First-principles data

aq. ClO⁻ oxidation of Si(SiH<sub>3</sub>)(OH)<sub>2</sub>-SiH<sub>3</sub> (Si-Si bond, Si cluster model), 3 further explicit waters, etchant at 1 mol/L, one-step oxidation
functional: ωB97M-V/SMD//B3LYP-D4
remark: this method missed its lab check
ΔE<sub>elec</sub> of the reactant complex vs. separated reactants: -57.5 kJ mol⁻¹
electronic energy of the transition state relative to the separated reactants (2 Si-O bonds form, Si-Si breaks and O-Cl breaks): -32.0 kJ/mol
electronic energy of the product complex relative to the isolated reactants: -599.1 kJ mol⁻¹

gaseous Ta(NtBu)Br, name: bromo(tert-butylimido)tantalum
functional: binary-encounter-Bethe (BEB) theory on G0W0 levels//ωB97X-D3(BJ)
remark: not checked against measurements; a ground state's spin is unsure; spin-contaminated
total electron ionization cross section at 8 eV: 0.233 Å²
total electron ionization cross section at 10 eV: 0.953 Å²
total electron ionization cross section at 12 eV: 2.26 Å²
total electron ionization cross section at 15 eV: 5.48 Å²
total electron ionization cross section at 20 eV: 11.1 Å²
total electron ionization cross section at 30 eV: 18.3 Å²

Sb_Sn-doped Zn<sub>2</sub>SnO<sub>4</sub> (P<sub>4122</sub>) at 25% site fraction, 3.1×10²¹ Sb/cm³, periodic array of neutral dopants, at the undoped r2SCAN lattice, no spin-orbit coupling
functional: HSE06 on r²SCAN geometries
remark: not checked against measurements
doping-induced valence band edge shift (aligned at the host cores): -0.090 eV
VBM spectral weight: 99 %
projection of the VBM state onto Sb: 0.3 %
ΔE<sub>C</sub> on doping (host-core aligned): -0.575 eV
band-unfolding weight of the CBM state: 95 %
Sb contribution to the conduction band minimum: 14 %

decomposition of CH<sub>3</sub>OH* into CH<sub>3</sub>O* and H* over Ir(111) with MeCp preadsorbed at 1.9 × 10¹⁴ cm⁻², 1.61 nm² cell
functional: rev-vdW-DF2
remark: this method missed its lab check on clean surfaces' barriers; any barrier to entering the layer is left out
apparent activation energy relative to the gas-phase reactant: 0.07 eV

tetragonal lead titanate (P4mm, no. 99), gold interstitial, with the pure elements as reservoirs
functional: rev-vdW-DF2 with HSE06 band edges
remark: a lower state may be missing; not checked against measurements
midgap formation energy: 4.43 eV
stable charge state q at midgap E<sub>F</sub>: 1 e

AlGa<sub>7</sub>As<sub>8</sub> (F-43m, no. 216), rhodium at the aluminum position, an ordered alloy
functional: r²SCAN with HSE06 band edges
remark: spin-orbit coupling matters here, and is left out; less sure for a partly filled d or f shell; a lower state may be missing
(+/0) level relative to the valence band maximum: 0.59 eV
(+/0) level's depth below the conduction band minimum: 0.90 eV
(0/-) level relative to the valence band maximum: 0.88 eV
(0/-) level's depth below the conduction band minimum: 0.61 eV

Si(100)-(2×1) surface with every surface dimer terminated by one F per atom, etch step Br(g) → Br (on its neighbour Si), with the surface's Si-Si parted (the first reaction of Br• near the Si-Si dimer bond of (*Si)2(*SiF)SiF), 1.18 nm² cell
functional: RPBE//r²SCAN+rVV10
remark: r2SCAN+rVV10 missed its lab check on barriers; a barrierless path may exist; a lower path may exist; another bond may react more easily; its electronic state is in doubt; other bonds change too; semilocal DFT tends to lower or remove radicals' barriers; the etchant has already bound at the start; the path was followed in a higher electronic state; the saddle covers only part of the step; the saddle may be that of another motion
transition-state energy relative to the final state, E<sub>TS</sub> − E<sub>FS</sub>: 0.15 eV

transition state for the gas-phase ligand-exchange reaction IrCl(CO)<sub>3</sub> + Si<sub>2</sub>H<sub>6</sub> → IrH(CO)<sub>3</sub> + SiH<sub>3</sub>SiH<sub>2</sub>Cl, singlet path, step 2 of 2
functional: ωB97X-D3(BJ)
imaginary frequency magnitude: 249 cm-1
bond length d_Ir–Si of the additional bond between the two reacting species: 2.69 Å
Mayer bond order of the additional Ir–Si bond between the two reactants: 0.34
sum of Hirshfeld charges on the atoms of the first reactant: 0.08 e